Simulation summary

Calculations on a Zn atom (bonded to 4 O; 2.54 Å from the defect) at interstitial H (charge -1; as a hydroxyl; nearest metals Ga at 2.5 Å, Zn at 2.5 Å, In at 2.6 Å, In at 2.6 Å and Zn at 3.3 Å) in amorphous InGaZnO4 (cooled at 3 K/ps) with DFT (r2SCAN) (remark: not checked against measurements; a learned potential made the glass; it may ionize in a larger cell; metals trap two of the electrons, and in HSE06 such forms are almost never as stable as charge +1; without the cell's charged background, about 0.2 eV higher per unit of positive charge; with the core hole its sign may differ) yield an initial-state Zn 1s binding-energy shift (relative to its element's mean in the defect-free film) of -0.28 eV and an initial-state Zn 1s binding-energy shift (relative to the same atom without the defect) of -0.16 eV.
With DFT (r2SCAN), we obtain for a Zn atom (bonded to 4 O; 2.40 Å from the defect) at interstitial H (charge -1; as a hydroxyl; nearest metals Zn at 2.3 Å, Zn at 2.4 Å, In at 2.5 Å, Zn at 2.8 Å and Zn at 3.1 Å) in a-InGaZnO (In:Ga:Zn = 1:1:2) (remark: not checked against measurements; a learned potential made the glass; metals trap two of the electrons, and in HSE06 such forms are almost never as stable as charge +1; without the cell's charged background, about 0.2 eV higher per unit of positive charge; with the core hole its sign may differ) an initial-state Zn 1s binding-energy shift (relative to its element's mean in the defect-free film) of 0.07 eV and an initial-state Zn 1s binding-energy shift (relative to the same atom without the defect) of 0.03 eV.
With DFT (r2SCAN), we obtain for a Zn atom (neighbours O at 1.92, 1.95, 1.96 and 2.00 Å; nearest metal Zn at 2.80 Å) in a-InGaZnO (In:Ga:Zn = 3:1:2) (defect-free, melt-quenched sample 4) (remark: not checked against measurements; a learned potential made the glass) an initial-state Zn 1s binding-energy shift (relative to its element's mean in the defect-free film) of -0.07 eV.
Calculations on a Zn atom (bonded to 4 O; to 5 O without the defect; 2.59 Å from the defect) at an O vacancy holding one H (charge +1; as H on metal; the missing O was bonded to 2 In and 2 Zn; nearest metals Zn at 2.2 Å, In at 2.2 Å, Zn at 2.6 Å, Zn at 2.6 Å and In at 2.7 Å) in amorphous In-Ga-Zn oxide (In:Ga:Zn = 5:1:6) with DFT (r2SCAN) (remark: not checked against measurements; a learned potential made the glass; without the cell's charged background, about 0.2 eV higher per unit of positive charge; with the core hole its sign may differ) yield an initial-state Zn 1s binding-energy shift (relative to its element's mean in the defect-free film) of 0.56 eV and an initial-state Zn 1s binding-energy shift (relative to the same atom without the defect) of 0.46 eV.
With DFT (r2SCAN), we obtain for a Zn atom (bonded to 4 O; 2.15 Å from the defect) at an O vacancy holding one H (charge -1; as H on metal; the missing O was bonded to 1 Ga and 2 Zn; nearest metals Zn at 1.6 Å, Ga at 1.6 Å, Zn at 2.2 Å, Zn at 2.6 Å and In at 3.3 Å) in a-InGaZnO (In:Ga:Zn = 2:1:1) (remark: not checked against measurements; a learned potential made the glass; the structure isn't a minimum in HSE06; it may ionize in a larger cell; metals trap two of the electrons, and in HSE06 such forms are almost never as stable as charge +1; without the cell's charged background, about 0.2 eV higher per unit of positive charge; with the core hole its sign may differ) an initial-state Zn 1s binding-energy shift (relative to its element's mean in the defect-free film) of -0.01 eV and an initial-state Zn 1s binding-energy shift (relative to the same atom without the defect) of -0.01 eV.
With DFT (r2SCAN), we obtain for a Zn atom (with a share of the trapped electrons; neighbours O at 1.97, 1.99 and 2.43 Å; nearest metal Zn at 2.42 Å; 3.52 Å from the defect) at interstitial H (charge -1; as a hydroxyl; nearest metals Zn at 2.6 Å, In at 2.7 Å, In at 2.7 Å, In at 2.8 Å and Zn at 3.0 Å) in amorphous In-Ga-Zn oxide (In:Ga:Zn = 2:1:2) (remark: not checked against measurements; a learned potential made the glass; metals trap two of the electrons, and in HSE06 such forms are almost never as stable as charge +1; includes a lasting rearrangement of the glass; without the cell's charged background, about 0.2 eV higher per unit of positive charge; with the core hole its sign may differ) an initial-state Zn 1s binding-energy shift (relative to its element's mean in the defect-free film) of 0.93 eV and an initial-state Zn 1s binding-energy shift (relative to the same atom without the defect) of 0.66 eV.
With DFT (r2SCAN), we obtain for a Zn atom (bonded to 4 O; 3.45 Å from the defect) at an O vacancy (charge 0; the missing O was bonded to 3 In and 1 Zn; nearest metals Zn at 1.9 Å, In at 2.1 Å, In at 2.2 Å, In at 2.7 Å and Zn at 3.3 Å) in In-Zn-O in the amorphous phase (In:Zn at. ratio 1:1) (remark: not checked against measurements; a learned potential made the glass; the structure isn't a minimum in HSE06; it may ionize in a larger cell; with the core hole its sign may differ) an initial-state Zn 1s binding-energy shift (relative to its element's mean in the defect-free film) of -0.30 eV and an initial-state Zn 1s binding-energy shift (relative to the same atom without the defect) of -0.05 eV.
Calculations on a Zn atom (bonded to 4 O; 3.89 Å from the defect) at an O vacancy (charge +2; the missing O was bonded to 2 In and 1 Zn; nearest metals Zn at 2.0 Å, In at 2.4 Å, In at 2.5 Å, In at 3.4 Å and In at 3.5 Å) in a-InGaZnO (In:Ga:Zn = 5:1:3) with DFT (r2SCAN) (remark: not checked against measurements; a learned potential made the glass; without the cell's charged background, about 0.2 eV higher per unit of positive charge; with the core hole its sign may differ) yield an initial-state Zn 1s binding-energy shift (relative to its element's mean in the defect-free film) of -0.16 eV and an initial-state Zn 1s binding-energy shift (relative to the same atom without the defect) of 0.09 eV.
With DFT (r2SCAN), we obtain for a Zn atom (bonded to 5 O; 3.88 Å from the defect) at an O vacancy (charge +2; the missing O was bonded to 1 In, 1 Ga and 2 Zn; nearest metals Zn at 2.3 Å, Zn at 2.3 Å, Ga at 2.9 Å, Ga at 3.2 Å and In at 3.7 Å) in a-InGaZnO (In:Ga:Zn = 4:2:3) (remark: not checked against measurements; a learned potential made the glass; includes a lasting rearrangement of the glass; without the cell's charged background, about 0.2 eV higher per unit of positive charge; with the core hole its sign may differ) an initial-state Zn 1s binding-energy shift (relative to its element's mean in the defect-free film) of -0.06 eV and an initial-state Zn 1s binding-energy shift (relative to the same atom without the defect) of -0.16 eV.
Calculations on a Zn atom (bonded to 4 O; 2.93 Å from the defect) at interstitial H (charge +1; as a hydroxyl; nearest metals Zn at 2.3 Å, Zn at 2.4 Å, Zn at 2.5 Å, Zn at 2.7 Å and Zn at 2.7 Å) in Ga-Zn-O in the amorphous phase (Ga:Zn at. ratio 1:5) with DFT (r2SCAN) (remark: not checked against measurements; a learned potential made the glass; includes a lasting rearrangement of the glass; without the cell's charged background, about 0.2 eV higher per unit of positive charge; with the core hole its sign may differ) yield an initial-state Zn 1s binding-energy shift (relative to its element's mean in the defect-free film) of -0.01 eV and an initial-state Zn 1s binding-energy shift (relative to the same atom without the defect) of -0.11 eV.
With DFT (r2SCAN), we obtain for a Zn atom (bonded to 4 O; 2.50 Å from the defect) at interstitial H (charge -1; as a hydroxyl; nearest metals Zn at 2.5 Å, Zn at 2.5 Å, Zn at 2.5 Å, Zn at 2.6 Å and Zn at 3.1 Å) in a-InGaZnO (In:Ga:Zn = 1:1:4) (remark: not checked against measurements; a learned potential made the glass; metals trap two of the electrons, and in HSE06 such forms are almost never as stable as charge +1; without the cell's charged background, about 0.2 eV higher per unit of positive charge; with the core hole its sign may differ) an initial-state Zn 1s binding-energy shift (relative to its element's mean in the defect-free film) of 0.66 eV and an initial-state Zn 1s binding-energy shift (relative to the same atom without the defect) of 0.34 eV.
With DFT (r2SCAN), we obtain for a Zn atom (bonded to 4 O; 3.72 Å from the defect) at interstitial H (charge -1; as a hydroxyl; nearest metals Zn at 2.4 Å, Zn at 2.5 Å, Zn at 2.6 Å, Ga at 2.6 Å and Zn at 3.0 Å) in a-InGaZnO (In:Ga:Zn = 1:3:6) (remark: not checked against measurements; a learned potential made the glass; metals trap two of the electrons, and in HSE06 such forms are almost never as stable as charge +1; includes a lasting rearrangement of the glass; without the cell's charged background, about 0.2 eV higher per unit of positive charge; with the core hole its sign may differ) an initial-state Zn 1s binding-energy shift (relative to its element's mean in the defect-free film) of 0.36 eV and an initial-state Zn 1s binding-energy shift (relative to the same atom without the defect) of -0.14 eV.
With DFT (r2SCAN), we obtain for a Zn atom (bonded to 4 O; 2.47 Å from the defect) at interstitial H (charge -1; as H on metal; nearest metals Zn at 1.7 Å, Zn at 1.7 Å, Zn at 2.5 Å, Zn at 2.7 Å and Zn at 2.8 Å) in In-Zn-O in the amorphous phase (In:Zn at. ratio 1:3) (remark: not checked against measurements; a learned potential made the glass; usually not the lowest form at this charge; without the cell's charged background, about 0.2 eV higher per unit of positive charge; with the core hole its sign may differ) an initial-state Zn 1s binding-energy shift (relative to its element's mean in the defect-free film) of -0.09 eV and an initial-state Zn 1s binding-energy shift (relative to the same atom without the defect) of -0.16 eV.
Calculations on a Zn atom (bonded to 4 O; 3.11 Å from the defect) at an O vacancy holding one H (charge -1; as H on metal; the missing O was bonded to 3 In and 1 Ga; nearest metals Ga at 2.3 Å, In at 2.3 Å, In at 2.4 Å, In at 2.5 Å and Zn at 3.1 Å) in a-InGaZnO (In:Ga:Zn = 1:2:1) with DFT (r2SCAN) (remark: not checked against measurements; a learned potential made the glass; it may ionize in a larger cell; metals trap two of the electrons, and in HSE06 such forms are almost never as stable as charge +1; includes a lasting rearrangement of the glass; without the cell's charged background, about 0.2 eV higher per unit of positive charge; with the core hole its sign may differ) yield an initial-state Zn 1s binding-energy shift (relative to its element's mean in the defect-free film) of 0.10 eV and an initial-state Zn 1s binding-energy shift (relative to the same atom without the defect) of -0.32 eV.
With DFT (r2SCAN), we obtain for a Zn atom (bonded to 4 O; 2.36 Å from the defect) at an O vacancy (charge 0; the missing O was bonded to 1 In, 1 Ga and 2 Zn; nearest metals Ga at 1.6 Å, In at 1.7 Å, Zn at 2.4 Å, Zn at 2.5 Å and Zn at 3.5 Å) in a-InGaZnO (In:Ga:Zn = 4:1:1) (remark: not checked against measurements; a learned potential made the glass; with the core hole its sign may differ) an initial-state Zn 1s binding-energy shift (relative to its element's mean in the defect-free film) of 0.49 eV and an initial-state Zn 1s binding-energy shift (relative to the same atom without the defect) of 0.07 eV.
With DFT (r2SCAN), we obtain for a Zn atom (bonded to 5 O; 2.50 Å from the defect) at interstitial H (charge -1; as a hydroxyl; nearest metals Zn at 2.4 Å, Zn at 2.5 Å, Zn at 2.5 Å, Zn at 2.5 Å and Zn at 2.6 Å) in amorphous In-Zn oxide (In:Zn = 1:5) (remark: not checked against measurements; a learned potential made the glass; it may ionize in a larger cell; metals trap two of the electrons, and in HSE06 such forms are almost never as stable as charge +1; without the cell's charged background, about 0.2 eV higher per unit of positive charge; with the core hole its sign may differ) an initial-state Zn 1s binding-energy shift (relative to its element's mean in the defect-free film) of 0.35 eV and an initial-state Zn 1s binding-energy shift (relative to the same atom without the defect) of 0.27 eV.